Computed values

Pb2PdCa (Cmcm) was studied in r²SCAN, where its formation energy equals -0.56 eV/atom.